At the r²SCAN level, YbPdPb [P-62m] shows a bandwidth of hyperbolic dispersion of 0.00 eV and an absorptive part ε_2 of the interband dielectric function averaged from 800 to 2500 nm of 35.
According to r²SCAN, BaPd2Al9 [P6/mmm] has a bandwidth of hyperbolic dispersion of 0.00 eV and an absorptive part ε_2 of the interband dielectric function averaged from 800 to 2500 nm of 31.